{"formula": "AlNaGe", "sg": "P4/nmm", "case": "(100) facet, 8.4 Å film", "xc": "DFT-PBE", "remark": "doubtful", "density of states within about 0.2 eV of the Fermi level [states/eV per atom]": 0.120}
{"formula": "Au", "sg": "Fm-3m", "measured": "Poisson's ratio 0.42 (fcc), longitudinal speed of sound 3.24 km/s (approximate), transverse speed of sound 1220 m/s, Debye temperature 175 K (Bloch-Grüneisen fit to resistivity)", "xc": "DFT (r2SCAN)", "Poisson's ratio (Hill average)": 0.443, "longitudinal speed of sound in a polycrystal [km/s]": 3.094, "transverse speed of sound in a polycrystal [km/s]": 0.990, "elastic Debye temperature [K]": 129.1}